Computed values

underdense amorphous InGaZnO4 of density 5.24 g/cm³, O atom (bonded to 1 In, 1 Ga and 2 Zn at 1.88 to 2.29 Å), quenched structure 8, no defects
functional: HSE06 on r²SCAN geometries
remark: such values missed their lab check; a learned potential made the glass; the sign means little, as η is near 1
quadrupole coupling C_Q of ¹⁷O: -1.73 MHz

amorphous In-Ga-Zn oxide (In:Ga:Zn = 1:3:2), O atom (bonded to 2 Ga and 1 Zn at 1.83 to 1.95 Å), defect-free, quenched sample 2
functional: HSE06 on r²SCAN geometries
remark: such values missed their lab check; a learned potential made the glass
quadrupole coupling C_Q of ¹⁷O: 5.21 MHz

amorphous In-Ga-Zn-O (In:Ga:Zn = 2:1:1), O atom (bonded to 3 In and 1 Zn at 2.05 to 2.23 Å), quenched structure 7, no defects
functional: r2SCAN meta-GGA
remark: such values missed their lab check; a learned potential made the glass
quadrupole coupling C_Q of ¹⁷O: 2.98 MHz
field-gradient asymmetry η: 0.61

amorphous In-Ga-Zn-O (In:Ga:Zn = 5:1:3), O atom (bonded to 3 In and 1 Zn; 2.77 Å from the defect) (the 3rd highest in coupling of 3 such) at interstitial H (charge -1; as H on metal; nearest metals In at 2.0 Å, In at 2.0 Å, Zn at 2.4 Å, Zn at 2.8 Å and In at 3.6 Å)
functional: HSE06 on r²SCAN geometries
remark: such values missed their lab check; a learned potential made the glass; usually not the lowest form at this charge
quadrupole coupling C_Q of ¹⁷O: -2.56 MHz

amorphous In-Ga-Zn-O (In:Ga:Zn = 1:4:1), O atom (bonded to 1 In and 2 Ga at 1.86 to 2.11 Å) (the higher in coupling of 2 such), quenched structure 1, no defects
functional: r²SCAN with semicore states
remark: such values missed their lab check; a learned potential made the glass
quadrupole coupling C_Q of ¹⁷O: 3.88 MHz

amorphous InZnO_x (In/Zn = 2/1), O atom (bonded to 2 In and 2 Zn at 2.05 to 2.13 Å), quenched structure 1, no defects
functional: LAK on r²SCAN geometries
remark: such values missed their lab check; a learned potential made the glass; the sign means little, as η is near 1
quadrupole coupling C_Q of ¹⁷O: 2.53 MHz

amorphous InZnO_x (In/Zn = 1/1), O atom (neighbours Zn at 1.94 Å (which has 4 O), In at 2.08 Å (6 O), In at 2.17 Å (6 O), In at 2.18 Å (5 O); 2.93 Å from the defect) at an O vacancy holding two H (charge 0; as two H on metals; the missing O was bonded to 4 In; nearest metals In at 2.1 Å, In at 2.1 Å, In at 2.3 Å, In at 2.5 Å and In at 3.5 Å)
functional: HSE06 on r²SCAN geometries
remark: such values missed their lab check; a learned potential made the glass; includes a lasting rearrangement of the glass; the sign means little, as η is near 1
quadrupole coupling C_Q of ¹⁷O: 1.91 MHz
field-gradient asymmetry η: 0.94

amorphous In-Ga-Zn oxide (In:Ga:Zn = 2:2:1), O atom (bonded to 1 In, 1 Ga and 1 Zn at 1.88 to 2.04 Å), defect-free, quenched sample 6
functional: r²SCAN with semicore states
remark: such values missed their lab check; a learned potential made the glass
quadrupole coupling C_Q of ¹⁷O: 5.15 MHz

amorphous In-Ga-Zn-O (In:Ga:Zn = 1:1:2), O atom (bonded to 2 In and 2 Zn; 3.94 Å from the defect) at an O vacancy holding one H (charge -1; as H on metal; the missing O was bonded to 2 Ga and 1 Zn; nearest metals Ga at 1.6 Å, Zn at 2.0 Å, In at 3.0 Å, Zn at 3.2 Å and Zn at 3.4 Å)
functional: LAK on r²SCAN geometries
remark: such values missed their lab check; a learned potential made the glass; it may ionize in a larger cell; metals trap two of the electrons, and in HSE06 such forms are almost never as stable as charge +1; includes a lasting rearrangement of the glass
quadrupole coupling C_Q of ¹⁷O: 1.81 MHz

amorphous In-Ga-Zn-O (In:Ga:Zn = 1:2:1), O atom (bonded to 1 Ga and 2 Zn; 3.32 Å from the defect) at interstitial H (charge -1; as H on metal; nearest metals Ga at 1.7 Å, In at 2.1 Å, In at 2.4 Å, Zn at 2.8 Å and In at 3.0 Å)
functional: LAK on r²SCAN geometries
remark: such values missed their lab check; a learned potential made the glass; usually not the lowest form at this charge; includes a lasting rearrangement of the glass
quadrupole coupling C_Q of ¹⁷O: 4.88 MHz

amorphous In-Ga-Zn oxide (In:Ga:Zn = 2:3:1), O atom (bonded to 2 In and 1 Ga at 1.95 to 2.13 Å), defect-free, quenched sample 1
functional: HSE06 on r²SCAN geometries
remark: such values missed their lab check; a learned potential made the glass
quadrupole coupling C_Q of ¹⁷O: 6.26 MHz

amorphous InZnO_x (In/Zn = 1/3), O atom (bonded to 1 In and 3 Zn; 3.24 Å from the defect) at an O vacancy holding one H (charge +1; as H on metal; the missing O was bonded to 2 In and 2 Zn; nearest metals Zn at 1.8 Å, Zn at 2.3 Å, In at 2.5 Å, In at 2.6 Å and Zn at 2.8 Å)
functional: LAK on r²SCAN geometries
remark: such values missed their lab check; a learned potential made the glass
quadrupole coupling C_Q of ¹⁷O: -1.63 MHz

amorphous InGaO_x (In/Ga = 2/1), O atom (bonded to 1 In and 2 Ga at 1.89 to 2.18 Å), quenched structure 1, no defects
functional: HSE06 on r²SCAN geometries
remark: such values missed their lab check; a learned potential made the glass
quadrupole coupling C_Q of ¹⁷O: 6.01 MHz

amorphous In-Ga-Zn-O (In:Ga:Zn = 2:1:3), O atom (bonded to 3 In and 1 Zn; 3.68 Å from the defect) at an O vacancy holding one H (charge +1; as H on metal; the missing O was bonded to 1 In, 2 Ga and 1 Zn; nearest metals Ga at 1.8 Å, Zn at 2.0 Å, Ga at 2.3 Å, In at 2.6 Å and In at 3.3 Å)
functional: HSE06 on r²SCAN geometries
remark: such values missed their lab check; a learned potential made the glass
quadrupole coupling C_Q of ¹⁷O: 3.05 MHz

amorphous In-Ga-Zn oxide (In:Ga:Zn = 4:2:3), O atom (neighbours Ga at 1.87 Å (which has 4 O), Ga at 1.90 Å (4 O), Zn at 2.10 Å (4 O), In at 2.38 Å (5 O); 2.35 Å from the defect) at interstitial H (charge -1; as H on metal; nearest metals In at 1.9 Å, In at 1.9 Å, Ga at 2.8 Å, Ga at 2.9 Å and In at 3.2 Å)
functional: LAK on r²SCAN geometries
remark: such values missed their lab check; a learned potential made the glass; usually not the lowest form at this charge
quadrupole coupling C_Q of ¹⁷O: -3.98 MHz
field-gradient asymmetry η: 0.68

amorphous InZnO_x (In/Zn = 5/1), O atom (bonded to 4 In at 2.15 to 2.31 Å) (the higher in coupling of 2 such), quenched structure 1, no defects
functional: r²SCAN with semicore states
remark: such values missed their lab check; a learned potential made the glass
quadrupole coupling C_Q of ¹⁷O: 2.85 MHz

amorphous In-Ga-Zn-O (In:Ga:Zn = 1:1:4), O atom (bonded to 1 In and 3 Zn at 1.96 to 2.19 Å), quenched structure 3, no defects
functional: HSE06 on r²SCAN geometries
remark: such values missed their lab check; a learned potential made the glass
quadrupole coupling C_Q of ¹⁷O: -3.03 MHz

amorphous In-Ga-Zn-O (In:Ga:Zn = 5:1:6), O atom (bonded to 1 In and 3 Zn; 3.43 Å from the defect) at interstitial H (charge +1; as a hydroxyl; nearest metals Zn at 2.4 Å, Zn at 2.5 Å, In at 2.5 Å, Zn at 2.5 Å and Ga at 2.6 Å)
functional: LAK on r²SCAN geometries
remark: such values missed their lab check; a learned potential made the glass
quadrupole coupling C_Q of ¹⁷O: 1.69 MHz

amorphous InGaO_x (In/Ga = 1/1), O atom (bonded to 2 In and 1 Ga; 2.99 Å from the defect) at interstitial H (charge +1; as a hydroxyl; nearest metals Ga at 2.5 Å, Ga at 2.6 Å, In at 2.7 Å, In at 3.0 Å and In at 3.0 Å)
functional: HSE06 on r²SCAN geometries
remark: such values missed their lab check; a learned potential made the glass
quadrupole coupling C_Q of ¹⁷O: 4.69 MHz

amorphous In-Ga-Zn oxide (In:Ga:Zn = 2:1:2), O atom (bonded to 2 In and 2 Zn at 1.95 to 2.23 Å), defect-free, quenched sample 3
functional: r²SCAN with semicore states
remark: such values missed their lab check; a learned potential made the glass
quadrupole coupling C_Q of ¹⁷O: 1.95 MHz

amorphous In-Zn oxide (In:Zn = 1:2), O atom (bonded to 1 In and 3 Zn; 2.62 Å from the defect) at an O vacancy holding one H (charge +1; as H on metal; the missing O was bonded to 1 In and 3 Zn; nearest metals Zn at 1.6 Å, Zn at 2.3 Å, In at 2.3 Å, Zn at 2.9 Å and Zn at 3.6 Å)
functional: LAK on r²SCAN geometries
remark: such values missed their lab check; a learned potential made the glass; includes a lasting rearrangement of the glass
quadrupole coupling C_Q of ¹⁷O: 1.24 MHz

amorphous In-Ga-Zn-O (In:Ga:Zn = 1:3:6), O atom (bonded to 1 Ga and 2 Zn; 3.43 Å from the defect) at interstitial H (charge -1; as a hydroxyl; nearest metals Zn at 2.5 Å, Zn at 2.5 Å, Zn at 2.6 Å, Zn at 2.8 Å and Zn at 3.0 Å)
functional: r2SCAN meta-GGA
remark: such values missed their lab check; a learned potential made the glass; it may ionize in a larger cell; metals trap two of the electrons, and in HSE06 such forms are almost never as stable as charge +1
quadrupole coupling C_Q of ¹⁷O: 5.58 MHz
field-gradient asymmetry η: 0.20

amorphous GaZnO_x (Ga/Zn = 1/5), O atom (bonded to 1 Ga and 3 Zn; 3.84 Å from the defect) at interstitial H (charge -1; as a hydroxyl; nearest metals Zn at 2.4 Å, Zn at 2.4 Å, Zn at 2.4 Å, Ga at 2.9 Å and Zn at 2.9 Å)
functional: LAK on r²SCAN geometries
remark: such values missed their lab check; a learned potential made the glass; metals trap two of the electrons, and in HSE06 such forms are almost never as stable as charge +1; the sign means little, as η is near 1
quadrupole coupling C_Q of ¹⁷O: -1.66 MHz

amorphous In-Ga-Zn-O (In:Ga:Zn = 3:1:2), O atom (neighbours Ga at 1.88 Å (which has 5 O), In at 2.15 Å (6 O), In at 2.18 Å (5 O); 3.52 Å from the defect) at interstitial H (charge -1; as H on metal; nearest metals Zn at 1.8 Å, In at 1.9 Å, Zn at 2.5 Å, In at 2.7 Å and Ga at 3.3 Å)
functional: HSE06 on r²SCAN geometries
remark: such values missed their lab check; a learned potential made the glass; usually not the lowest form at this charge; includes a lasting rearrangement of the glass
quadrupole coupling C_Q of ¹⁷O: 4.55 MHz
field-gradient asymmetry η: 0.78

amorphous InGaO_x (In/Ga = 1/5), O atom (bonded to 1 In and 2 Ga; 3.47 Å from the defect) at interstitial H (charge -1; as a hydroxyl; nearest metals Ga at 2.4 Å, Ga at 2.4 Å, In at 2.5 Å, In at 2.6 Å and Ga at 3.0 Å)
functional: LAK on r²SCAN geometries
remark: such values missed their lab check; a learned potential made the glass; metals trap two of the electrons, and in HSE06 such forms are almost never as stable as charge +1
quadrupole coupling C_Q of ¹⁷O: 5.64 MHz

amorphous GaZnO_x (Ga/Zn = 5/1), O atom (neighbours Ga at 1.84 Å (which has 3 O), Ga at 1.86 Å (4 O), Zn at 1.87 Å (4 O); 2.96 Å from the defect) at an O vacancy (charge 0; the missing O was bonded to 3 Ga; nearest metals Ga at 1.5 Å, Ga at 1.6 Å, Ga at 2.2 Å, Ga at 3.4 Å and Ga at 3.7 Å)
functional: HSE06 on r²SCAN geometries
remark: such values missed their lab check; a learned potential made the glass
quadrupole coupling C_Q of ¹⁷O: 5.45 MHz
field-gradient asymmetry η: 0.44

amorphous GaZnO_x (Ga/Zn = 1/2), O atom (bonded to 1 Ga and 2 Zn; 2.65 Å from the defect) at interstitial H (charge -1; as H on metal; nearest metals Zn at 1.7 Å, Zn at 1.7 Å, Zn at 2.6 Å, Ga at 2.6 Å and Zn at 3.4 Å)
functional: LAK on r²SCAN geometries
remark: such values missed their lab check; a learned potential made the glass; usually not the lowest form at this charge
quadrupole coupling C_Q of ¹⁷O: 4.86 MHz

amorphous form of Ga2O3, O atom (bonded to 3 Ga; 3.14 Å from the defect) at an O vacancy (charge 0; the missing O was bonded to 3 Ga; nearest metals Ga at 1.5 Å, Ga at 1.7 Å, Ga at 2.2 Å, Ga at 3.3 Å and Ga at 3.5 Å)
functional: r2SCAN meta-GGA
remark: such values missed their lab check; a learned potential made the glass
quadrupole coupling C_Q of ¹⁷O: 5.98 MHz
field-gradient asymmetry η: 0.39

amorphous In-Ga-Zn-O (In:Ga:Zn = 3:1:1), O atom (bonded to 1 In and 2 Ga at 1.84 to 2.19 Å), quenched structure 2, no defects
functional: LAK on r²SCAN geometries
remark: such values missed their lab check; a learned potential made the glass
quadrupole coupling C_Q of ¹⁷O: 3.51 MHz

amorphous In-Ga-Zn-O (In:Ga:Zn = 10:1:1), O atom (bonded to 3 In and 1 Zn; 3.96 Å from the defect) at interstitial H (charge +1; as a hydroxyl; nearest metals In at 2.5 Å, In at 2.6 Å, In at 2.6 Å, In at 2.9 Å and In at 3.1 Å)
functional: r2SCAN meta-GGA
remark: such values missed their lab check; a learned potential made the glass
quadrupole coupling C_Q of ¹⁷O: -1.35 MHz
field-gradient asymmetry η: 0.66

amorphous GaZnO_x (Ga/Zn = 2/1), O atom (bonded to 3 Ga and 1 Zn; to 2 Ga and 1 Zn without the defect; 3.16 Å from the defect) at an O vacancy holding one H (charge -1; as H on metal; the missing O was bonded to 2 Ga and 1 Zn; nearest metals Ga at 1.4 Å, Zn at 1.5 Å, Ga at 2.1 Å, Zn at 3.1 Å and Ga at 3.3 Å)
functional: LAK on r²SCAN geometries
remark: such values missed their lab check; a learned potential made the glass; metals trap two of the electrons, and in HSE06 such forms are almost never as stable as charge +1
quadrupole coupling C_Q of ¹⁷O: 1.51 MHz